Computed values

The band of the bend of OH bonded to Si (mixed with the motion of the slab's own bonds; the 3rd highest in wavenumber of 3 such; one mode per cell) at the reacting site before the step O-H* + SiMe3(NEt2) → O-SiMe2(NEt2)* + CH4 on amorphous SiO<sub>2</sub> with 4.1 OH/nm² (A<sub>cell</sub> = 1.5 nm²) was studied in PBEsol (remark: such values missed their lab check in r2SCAN+rVV10; one small patch, and a learned potential made the glass; less sure, as it couples to atoms that were held), where its harmonic wavenumber equals 814 cm-1.